DFT results

Calculations on HfPd12Cu6 in R-3 with r2SCAN yield a states at the Fermi level per eV per atom of its element (Hf 5d) of 0.28, a states at the Fermi level per eV per atom of its element (Pd 4d) of 0.42 and a states at the Fermi level per eV per atom of its element (Cu 3d) of 0.13. With r2SCAN, we obtain for Ag6Ca5Ba in Cmmm a resistivity times mean free path along worst axis of 14.3 ×10⁻¹⁶ Ω m². Calculations on AuK4RbP2 in P63/mmc with r²SCAN+rVV10 yield a formation energy of -0.5 eV/atom. With r2SCAN, we obtain for Co4Mn3Cr in I4/mmm a bulk modulus of 160 GPa. With HSE06, we obtain for CaCsPSe4 in P21/m a calculated band gap of 2.6 eV. Calculations on CoMnCrO4 in Imma with r²SCAN+U shifted to the HSE06 gap yield a refractive index at long wavelengths of 2.27, an electronic permittivity of 5.17, a refractive index at 589 nm of 2.40, a birefringence at long wavelengths of 0.016, a birefringence at 589 nm of 0.033 and a Abbe number of 11. With r2SCAN, we obtain for Ir2NaK3O9 in P63/mmc a calculated band gap with spin-orbit coupling of 0.00 eV. Calculations on Zn3IrMg2 in R-3m with r2SCAN yield a states at the Fermi level per eV per atom of its element (Ir 5d) of 0.58 and a states at the Fermi level per eV per atom of its element (Zn 3d) of 0.013.